Calculated properties

formula  case  theory  remark  energy relative to the preferred form with site symmetry m [eV]  mean nearest-neighbour distance of oxygen [Å]  min. NN distance of O [Å]  d_max(O–NN) [Å]  magnitude of the O off-centring from the lattice site [Å]
4H-SiC (P63mc) with O on 6.25% of the Si sites (3.0×10²¹ cm⁻³)  periodic array of neutral dopants, site beside 4 C (quasi-cubic), at the undoped r2SCAN lattice, second-lowest competing form, moved to the site beside 4 C (hexagonal), site symmetry 3m  DFT (r2SCAN)  not checked against measurements  1.12  2.087  1.445  2.301  0.40